Within r2SCAN+rVV10, Fe₂Sr₃O₅ in Immm (at a pressure of 2 GPa) is found to have a net spin moment of 0.71 μ_B/atom. Within r²SCAN, MgCeSn in I4/mmm (+1% biaxial strain in the (100) plane) is found to have a net spin moment of 0.39 μ_B/atom.